Li3Al3Sb4 (100) (space group P-42m, No. 111) was studied in r2SCAN+rVV10, where its surface formation energy equals 0.6 J/m².
Ti5CN3 (space group R3, No. 146) was studied in r2SCAN, where its average volume per atom equals 11 Å3/atom.
Within r2SCAN, Pd8CuAg5Hg2 (space group I4/mmm, No. 139) is found to have a heat of formation of -0.1 eV per atom.
Within an optimally tuned hybrid (PBE-based, with a spin-orbit correction), Lu2Zr5O13 (space group I-4m2) is found to have an excess of the minimum direct energy gap over Eg as predicted by the optimally tuned hybrid of 0.12 eV.